{"formula": "Ni3RuGeSi", "sg": "#31", "xc": "GGA-PBE", "remark": "doubtful: it includes the strain energy of another functional's geometry", "ΔH_mix relative to Ni4GeSi (Pmn21) and Ru4GeSi (Pmn21) [meV atom⁻¹]": -23.93}